| Crystal | Theory | Remark | Result |
|---|---|---|---|
| scandium trialuminide (110) [Pm-3m] deposited on InGaAs2 (112) [P-4m2] [zincblende (110)] | r2SCAN+rVV10 | this method failed a lab check: work of separation | work of separation W_sep 1.65 J/m^2 |
| Th2N2Te (101) [I4/mmm] deposited on zirconium silicate (100) [I41/amd] | r2SCAN+rVV10 | - | work of separation W_sep 0.89 J/m^2; shortest film–substrate distance 1.99 angstrom; interfacial dipole energy -1.95 eV |
| CuZn (110)/Al-ended 211 MAX-structured vanadium aluminum carbide (0001) | r2SCAN+rVV10 | - | work of separation W_sep 2.80 J/m^2; W_ad (capped at 2γ_metal) 2.80 J/m^2; θ_c 43 deg; interface distance d_int 2.17 angstrom |
| platinum (110) [Fm-3m] deposited on ScAlN2 (110) [Pmc21] [wurtzite (10-10)] | r2SCAN+rVV10 | this method failed a lab check: work of separation | work of separation W_sep 3.06 J/m^2 |
| IGZO (11-20) [R3m] deposited on barium fluoride (111) [Fm-3m] | r2SCAN+rVV10 | - | work of separation W_sep 0.90 J/m^2; shortest film–substrate distance 1.98 angstrom; interfacial dipole energy 1.17 eV |
| Pmn21 WTe2(001) on Pnma YF3(010) | r2SCAN+rVV10 | this method failed a lab check: work of separation | work of separation W_sep 0.26 J/m^2 |
| ruthenium (0001) [P63/mmc] deposited on thallium hexachloroplatinate (111) [Fm-3m] | r2SCAN+rVV10 | this method failed a lab check: work of separation | work of separation W_sep 1.17 J/m^2 |
| lithium (110)/W-ended tungsten carbide-structured tungsten carbide (0001) | r2SCAN+rVV10 | - | work of separation W_sep 2.18 J/m^2; W_ad (capped at 2γ_metal) 1.10 J/m^2; θ_c 0 deg; interface distance d_int 2.45 angstrom |
| calcium stannate (100) [Pnma] deposited on Na3OCl (110) [Pm-3m] | r2SCAN+rVV10 | - | work of separation W_sep 0.79 J/m^2; shortest film–substrate distance 2.17 angstrom; interfacial dipole energy 1.56 eV |
| Au(111) on Si3N4(0001) (β-silicon nitride structure) | r2SCAN+rVV10 | this method failed its lab check | work of separation W_sep 0.94 J/m^2; W_ad (capped at 2γ_metal) 0.94 J/m^2; θ_c 103 deg |
| Fm-3m CoSi2(111) on Cmcm SnSe(111) | r2SCAN+rVV10 | this method failed a lab check: work of separation | work of separation W_sep 0.99 J/m^2 |
| Pm-3m Mg3NF3(100) on C2/m As2Te3(100) | r2SCAN+rVV10 | - | work of separation W_sep 0.25 J/m^2; shortest film–substrate distance 3.05 angstrom; interfacial dipole energy -0.11 eV |
| cobalt (0001)/scheelite-structured YLF (101) | r2SCAN+rVV10 | this method failed a lab check: a work of adhesion's change between two substrates | work of separation W_sep 0.51 J/m^2; W_ad (capped at 2γ_metal) 0.51 J/m^2; θ_c 143 deg |
| molybdenum monoboride (001) [I41/amd] deposited on nickel monoaluminide (110) [Pm-3m] | r2SCAN+rVV10 | - | work of separation W_sep 3.75 J/m^2; shortest film–substrate distance 2.02 angstrom; Φ(MoB) − Φ(NiAl) -0.21 eV |
| In(101) on ZrC(001) (rock salt structure) | r2SCAN+rVV10 | - | work of separation W_sep 1.66 J/m^2; W_ad (capped at 2γ_metal) 1.03 J/m^2; θ_c 0 deg; interface distance d_int 2.55 angstrom |
| barium hexafluorotitanate (11-20) [R-3m] deposited on aluminum arsenide (110) [F-43m] | r2SCAN+rVV10 | - | work of separation W_sep 0.41 J/m^2; shortest film–substrate distance 1.71 angstrom; interfacial dipole energy -0.96 eV |
| molybdenum phosphide (10-10) [P-6m2] deposited on germanium (100) [Fd-3m] | r2SCAN+rVV10 | this method failed a lab check: work of separation | work of separation W_sep 1.60 J/m^2 |
| NdHg (110) [Pm-3m] deposited on hafnium silicate (101) [I41/amd] | r2SCAN+rVV10 | this method failed a lab check: work of separation | work of separation W_sep 2.14 J/m^2 |
| platinum silicide (100) [Pnma] deposited on thallium indium ditelluride (110) [I4/mcm] | r2SCAN+rVV10 | this method failed a lab check: work of separation | work of separation W_sep 0.75 J/m^2 |
| copper(I) iodide (110) [F-43m] deposited on indium phosphide (110) [F-43m] | r2SCAN+rVV10 | - | ideal work of separation 1.08 J/m^2; shortest cross-interface distance d_min 2.19 angstrom; dipole at the interface -0.07 eV |
| aluminum (001)/B-ended aluminium diboride-structured zirconium diboride (0001) | r2SCAN+rVV10 | - | work of separation W_sep 3.81 J/m^2; W_ad (capped at 2γ_metal) 2.39 J/m^2; θ_c 0 deg; interface distance d_int 1.78 angstrom |
| potassium fluoride (100) [Fm-3m] deposited on barium titanate (100) [P4mm] | r2SCAN+rVV10 | - | work of separation W_sep 0.74 J/m^2; shortest film–substrate distance 2.00 angstrom; interfacial dipole energy -2.98 eV |
| scandium borate (10-11) [R-3c] deposited on CsCuO (100) [Cmcm] | r2SCAN+rVV10 | - | work of separation W_sep 1.03 J/m^2; shortest film–substrate distance 1.98 angstrom; interfacial dipole energy 0.38 eV |
| P213 PdGa(100) on P42/mnm TaO2(100) | r2SCAN+rVV10 | - | work of separation W_sep 0.85 J/m^2; shortest film–substrate distance 1.96 angstrom; Φ(PdGa) − Φ(TaO2) 0.12 eV |